DFT results

HfZrO4 [Pc], nearest-neighbor Y_{Hf}–V_{O} pair, an ordered alloy, in its lowest form at each charge by r2SCAN meta-GGA (remark: not checked against measurements) -> transition level above valence band (+1/0) 3.06 eV, pressure coefficient of the transition level's height above the valence band (+1/0) -6 meV/GPa, pressure coefficient of the transition level's depth below the conduction band (+1/0) 19 meV/GPa
CH on Se's site in free-standing monolayer 1T-ZrSe2 by HSE06 hybrid DFT (remark: a shallow level, mostly set by the cell's size; depends on the cell's size; one charge is never the lowest in HSE06 (negative U); such values missed their lab check) -> transition level above valence band (0/-1) 0.18 eV, transition level below conduction band (0/-1) 1.03 eV, transition level relative to the vacuum level (0/-1) -6.00 eV
4H-SiC, nearest-neighbor P_{Si}–V_{Si} pair, on the hexagonal site of Si and the quasi-cubic site of Si, net spin 3 μB at charge 0 and 2 μB at charge -1, in a metastable form at charge -1 by HISS (remark: the spin is unsure; this method missed its lab check) -> transition level above valence band (0/-1) 2.22 eV, transition level below conduction band (0/-1) 1.46 eV
β-Ga2O3 [C2/m], vanadium (V, which isn't a vacancy) on Ga's site, in its lowest form at each charge by r2SCAN meta-GGA (remark: its two charges lie on unlike sites or axes; not checked against measurements) -> transition level above valence band (+2/+1) 1.35 eV, pressure coefficient of the transition level's height above the valence band (+2/+1) -16 meV/GPa, pressure coefficient of the transition level's depth below the conduction band (+2/+1) 61 meV/GPa